Simulation summary

We ran LDA (VWN) on Ga4Sb3P (space group P-43m) and found that its mean density of states in a window of roughly ±0.4 eV centred on EF is 0.066 states/eV per atom.

When BaCo₂F₆ (space group P3̄1m) (+2.4% uniaxial strain along [11-20], other dimensions held) is calculated with HSE06 hybrid DFT, the computed VBM–CBM gap is 5.1 eV.

We ran HSE06 hybrid DFT on ZrPt₂Ag (space group I4/mmm) and found that its θD^el is 311.1 K.

When SrMg₄Ge₃ (space group P4/mmm) is calculated with MS1, the mean density of states in a window of roughly ±0.2 eV centred on EF is 0.128 states/eV per atom.

When HfZr₂SSe₅ (space group Cm) is calculated with PET-OMAD-S+D3(BJ) (machine-learned potential), the atomic volume is 22 Å³/atom.

When L21 ZrNi₂Al is calculated with LAK, the mean density of states in a window of roughly ±0.2 eV centred on EF is 0.797 states/eV per atom and the average electron speed at the Fermi level is 3.329 10⁵ m/s.

When Ta₂Al (space group I4/mmm) is calculated with r2SCAN meta-GGA (remark: without LO-TO splitting), the top zone-centre optical mode is 308 cm^-1.

We ran DFT (PBEsol) on Sr2Au (space group I4/mmm) and found that its atomic volume is 34 Å³/atom.

When ordered MgBr₀.₅I₁.₅ (space group Pm) (-3% uniaxial strain along [010]) is calculated with DFT-LDA, the energy relative to the unstrained structure is 4.479 meV/atom and the σ (uniaxial, tension positive) is -1.620 GPa.

When TaRuNiZn (space group F4̄3m) is calculated with SevenNet-l3i5 (machine-learned potential), the formation energy is -0.3 eV/atom.

When La₂CuAu (space group Amm2) is calculated with DFT (PBEsol), the K0 is 62 GPa.

We ran DD-r2SCANH on RbClF (space group I4/mmm) and found that its computed VBM–CBM gap is 6.9 eV.